First-principles data

r2SCAN run on HfV3C4 (R-3m), (11-20) face, 6.0 Å thick finished: vacuum work function = 3.89 eV
LDA run on Pd2Au2Bi, film with its surfaces parallel to the (100) planes, thickness t ≈ 14 Å (ordered-cell indices), Pt substitution at the outermost Au sites (remark: doubtful: the cells may differ in a second way, such as a distortion that only some of them made, so their differences needn't come from the stated change) finished: vacuum work function = 4.85 eV
PBEsol run on Ni4ZnAl3 (P4/mmm), (110) face, 4.0 Å thick finished: vacuum work function = 4.71 eV
PBEsol run on Hf3CuC (Cmcm), (110) face, 12.6 Å thick finished: vacuum work function = 3.22 eV
HSE06 run on Ce2Pd2Pb (P4/mbm), (100) face, 7.8 Å thick finished: vacuum work function = 2.77 eV
PBEsol+SOC run on TiCo3 (P63/mmc), (0001) surface, 6.2 Å film finished: vacuum work function = 4.90 eV
r2SCAN+SOC run on Hf2ZrTaSi2 (Fmm2), (110) face, 8.9 Å thick finished: vacuum work function = 3.64 eV
r2SCAN run on Pd8AuSn2 (C2/m), (110) surface, 7.8 Å film finished: vacuum work function = 4.53 eV
PBEsol run on Au2PdSn (I-4m2), (100) surface, 4.1 Å film finished: vacuum work function = 4.65 eV
r2SCAN run on CoPt3Ni3 (Imm2), (010) face, 3.6 Å thick finished: vacuum work function = 4.92 eV
PBEsol run on V4Fe5Al (P4/mmm), (110) face, 6.0 Å thick finished: vacuum work function = 4.81 eV
BEEF-vdW run on Ni2AgSn4 (R-3m), (0001) face, 8.8 Å thick finished: vacuum work function = 4.35 eV
rMS-RPBEl run on HfZrBiSb, film with its surfaces parallel to the (11-20) planes, ≈10 Å thick, Bi → Pb substitution at the outermost Bi sites finished: vacuum work function = 3.76 eV
HSE06 run on MnFeCoPd (P4mm), (110) face, 5.8 Å thick (remark: doubtful: the cells may be in different spin or electronic states, so their differences needn't come from the stated change) finished: vacuum work function = 4.21 eV
r2SCAN run on Ti2CoZn (P4/mmm), (110) face, 10.6 Å thick finished: vacuum work function = 4.28 eV
PBEsol run on HfAs (Cmcm), (010) face, 9.7 Å thick finished: vacuum work function = 4.44 eV